DFT results

hybrid DFT (HSE06) predicts that a (11-20)-oriented Mg4Ag3Ge surface [R-3m, no. 166] (9.3 Å thin film) has a near-Fermi-level density of states (DOS, window half-width ≈ 0.2 eV) of 0.279 states/eV per atom.
DFT (r2SCAN) gives a (11-20) film of Sc4InAl (about 7 Å thick) a near-Fermi-level density of states (DOS, window half-width ≈ 0.2 eV) of 1.191 states/eV per atom.